Computed values

| Compound | Case | Theory | Remark | Indium-115 quadrupole coupling constant eQV_zz/h [MHz] | Quadrupolar asymmetry parameter ηQ | net spin within the atom's Voronoi cell [electrons] | net s-electron spin within the atom's projector augmented-wave sphere [electrons] | d-projected spin magnetization within the atom's PAW sphere [electrons] |
|---|---|---|---|---|---|---|---|---|
| bixbyite In₂O₃ | tin-oxygen pair (Sn_In–Oᵢ), charge 0, spin 1/2, on the In site with 6 O at a mean 2.19 Å, about C1 symmetry, nucleus: In with 6 O at 2.09 to 2.21 Å, 3.84 Å from the atom with the most spin | HSE06 hybrid DFT | this charge is never the stable one | 148 | 0.79 | 0.002 | -0.001 | 0.003 |